intermetallic Ca2NiAuIn4 [#38] by DFT (r2SCAN) -> ΔH_f -0.5 eV atom⁻¹
Ag2HgSiTe4 [#121] by DFT (r2SCAN) -> ΔH_f -0.1 eV atom⁻¹
intermetallic PdGaSn [#216] by MS-B86bl -> ΔH_f -0.5 eV atom⁻¹
CaSiSeO6 [#149] by SevenNet-0 (machine-learned potential) -> ΔH_f -2.0 eV atom⁻¹